Simulation summary

r2SCAN meta-GGA gives Cm3NbO7 [C2221] a volume of 14.4 Å³ per atom.
r2SCAN meta-GGA predicts that a neutral V_Zn center in trigonal ordered Mg0.5Zn0.5Se0.5S0.5 [P3m1] (under zinc-rich conditions) has a formation energy of 4.23 eV.
r2SCAN+rVV10 gives orthorhombic Mg3Sb2As2O6F6 [Fmm2] a formation energy of -2.52 eV per atom.
r2SCAN meta-GGA predicts that monazite-type yttrium(III) phosphate has a net magnetic moment of 0.00 μB per atom.
r2SCAN meta-GGA gives trigonal zinc(II) carbonate (ZnCO3) [P3121] a calculated band gap of 4.54 eV.
r2SCAN meta-GGA predicts that tetragonal BeSiP2 [P-4m2] has a net magnetic moment of 0.00 μB per atom.
r2SCAN meta-GGA gives CaY7Ag2Si6As4 [R3m] a density of 5.07 g/cm³, an energy above competing phases of 29 meV/atom, a cohesive energy of 4.88 eV/atom and a states at Fermi level of 0.16 per eV per atom.
r2SCAN+D4 gives 1T-titanium(IV) selenide a density of 5.10 g/cm³, an energy above competing phases of -42 meV/atom and a states at Fermi level of 0.16 per eV per atom. As measured, it has a density of 5.26 g/cm³ (hexagonal).
HSE06 hybrid DFT predicts that VO2F [P212121] has a calculated band gap of 3.17 eV.
DFT (PBEsol) gives trigonal intermetallic Ba2Zr2Al7Bi [P-3m1] a formation energy of -0.41 eV per atom.
r2SCAN meta-GGA predicts that Li2Pt2Ti2O9 [P-1] has a net magnetic moment of 0.00 μB per atom.
r2SCAN+U predicts that a neutral V_O center in double perovskite IrNiLa2O6 (under oxygen-rich conditions) has a formation energy of 3.97 eV.
r2SCAN+U+rVV10 gives rhombohedral iron chromium oxide (Fe2Cr3O12) [R-3] a formation energy of -1.59 eV per atom.
r2SCAN meta-GGA predicts that trigonal titanium molybdenum nitride (Ti12Mo4N15) [P-3m1] has an adsorption energy of H by r2SCAN of -0.99 eV.
r2SCAN meta-GGA gives hexagonal intermetallic ThFeAl [P-62m] a formation energy of -0.19 eV per atom.
HISS gives orthorhombic beryllium gallium oxide (BeGa2O4) [Pnma] a calculated band gap by HISS of 6.60 eV and a calculated excess of the least direct gap over the band gap by HISS of 0.00 eV.
r2SCAN+rVV10 predicts that hexagonal NaC7Bi3 [P6/m] has a mean surface energy of the equilibrium shape of 0.51 J/m², a share of the equilibrium shape on its main form of face of 73 %, a flatness of the equilibrium shape of 6.27, an elongation of the equilibrium shape of 1, a sphericity of the equilibrium shape of 0.57 and a formation energy of a 5 nm particle of 0.099 eV per atom.
r2SCAN meta-GGA gives wurtz-stannite CdLi2GeO4 a calculated least direct gap of 3.25 eV.
HSE06 hybrid DFT gives rhombohedral zinc titanium oxide (Zn6Ti13O32) [R3] a calculated band gap of 4.84 eV.
r2SCAN meta-GGA predicts that rhombohedral magnesium nickel titanium nitride (Mg3NiTi4N8) [R-3m] has a shear modulus of 164 GPa and a Young's modulus of 396 GPa.
r2SCAN+U+rVV10 gives Cr4O5F2 [C2221] a formation energy of -2.51 eV per atom.
r2SCAN meta-GGA gives tetragonal intermetallic Pt2CuIn [P4/mmm] a density of 15.31 g/cm³, an energy above competing phases of 9 meV/atom, a cohesive energy of 4.84 eV/atom and a states at Fermi level of 0.26 per eV per atom.
r2SCAN meta-GGA predicts that cubic iron ruthenium silicide (FeRuSi2) [Fm-3m] has a density of 7.77 g/cm³, a cohesive energy of 5.47 eV/atom and a states at Fermi level of 0.083 per eV per atom.
the study of a defect (r2SCAN, against HSE06's band edges, with one trapped carrier's self-interaction removed) predicts that a Si_Ga center in monoclinic strontium neodymium gallium oxide (SrNdGaO4) [P21/c] has a defect's formation energy in mid-gap, under the growth that favours it of -0.05 eV.
DFT (PBEsol) gives α-PbO2-type germanium(IV) oxide a net magnetic moment of 0.00 μB per atom.
r2SCAN meta-GGA predicts that tetragonal Ni2ThSi2C [I4/mmm] has a density of 7.99 g/cm³, a cohesive energy of 5.99 eV/atom and a states at Fermi level of 0.44 per eV per atom.
r2SCAN meta-GGA predicts that a (13-40) slab of hexagonal molybdenum telluride (MoTe) [P63/m] has a surface energy of 0.01 J/m².
r2SCAN+rVV10 gives Sm3Sc(HO2)(SeO4)4(OH)3·4H2O [P1] a formation energy of -1.58 eV per atom.
HISS gives hexagonal indium aluminum oxide (InAlO3) [P63/mmc] a calculated band gap by HISS of 5.15 eV and a calculated excess of the least direct gap over the band gap by HISS of 0.34 eV.
r2SCAN meta-GGA predicts that rhombohedral intermetallic SrCu9Al4 [R3c] has a net magnetic moment of 0.00 μB per atom.
r2SCAN meta-GGA predicts that SrIrIn4 [Pmma] has a volume of 24.2 Å³ per atom.
r2SCAN meta-GGA predicts that tetragonal nickel platinum aluminum germanide (Ni2PtAl2Ge) [P4/mmm] has a shear modulus of 29 GPa and a Young's modulus of 83 GPa.